Simulation summary

MnFeC (P2/m) by r2SCAN meta-GGA → net magnetic moment 1.50 μB/atom
Ag2BeSiO4 (No. 82) by DFT (PBEsol) → net magnetic moment 0.00 μB/atom
Co5Pt (No. 189) by DFT (PBE) → net magnetic moment 1.47 μB/atom
Tl2Lu3AsSe4 (No. 166) by r²SCAN+rVV10 → net magnetic moment 0.00 μB/atom
ZrOsGa (P-62m) by DFT (PBE) → net magnetic moment 0.00 μB/atom
RbOsO3F3 (No. 146) by r2SCAN meta-GGA → net magnetic moment 0.00 μB/atom
KCuPd2O4 (No. 131) by r2SCAN meta-GGA → net magnetic moment 0.00 μB/atom
Li3Sn (Fm-3m) by DFT (PBE) → net magnetic moment 0.00 μB/atom
SrEuS2 (No. 166) by r2SCAN meta-GGA → net magnetic moment 1.75 μB/atom
CsOH·4H2O (No. 38) by r²SCAN+rVV10 → net magnetic moment 0.00 μB/atom
Y2ICl5 (No. 38) by r²SCAN+rVV10 → net magnetic moment 0.00 μB/atom
GaVO3 (No. 161) by r²SCAN+U → net magnetic moment 0.40 μB/atom
Sr2SiSe4 (No. 11) by DFT (PBE) → net magnetic moment 0.00 μB/atom
CaIr2Si2 (I4/mmm) by DFT (PBE) → net magnetic moment 0.00 μB/atom
MnAs2 (No. 14) by r2SCAN meta-GGA → net magnetic moment 1.01 μB/atom
AlSb (aluminium antimonide) (No. 164) by DFT (PBE) → net magnetic moment 0.00 μB/atom
SrGa2P2 (No. 166) by r2SCAN meta-GGA → net magnetic moment 0.00 μB/atom
AgRuF7 (No. 8) by r2SCAN meta-GGA → net magnetic moment 0.00 μB/atom
LiLaZnAs2 (P3m1) by r²SCAN+rVV10 → net magnetic moment 0.00 μB/atom
MnPt3O6 (Cmmm) by DFT (PBEsol) → net magnetic moment 0.00 μB/atom
PtI3Cl (No. 9) by r2SCAN meta-GGA → net magnetic moment 0.00 μB/atom
KCuHfSe3 (No. 63) by DFT (PBE) → net magnetic moment 0.00 μB/atom
SrB2O3F2 (P31m) by DFT (PBE) → net magnetic moment 0.00 μB/atom
Ba2ZrB4O10 (No. 5) by r2SCAN meta-GGA → net magnetic moment 0.00 μB/atom